Computed values

Compound & Space group & System & Theory & Remark & Absorption onset (α = 1 μm⁻¹) [eV] \\
\hline
Ba$_2$GeTe$_2$Se$_2$ & P2$_1$/m, No. 11 & gap: G0W0, wavelength: 480, thickness: 500 & r²SCAN with independent particles and G0W0's gap, where absorption reaches 1 per μm & 0.46 eV above the gap & 2.53 \\
Mg$_2$AlNbO$_6$ & R3, No. 146 & gap: HSE06, wavelength: 589, thickness: 500 & r²SCAN with independent particles and HSE06's gap, where absorption reaches 1 per μm & - & 5.47 \\